Calculations on the (010) surface of SrCaPb (Pnma) (atoms: as cut, against: Si) with r2SCAN+rVV10 yield a VBM depth below vacuum (semi-local functional) of 3.50 eV and an electron affinity χ from a semilocal functional of 2.98 eV.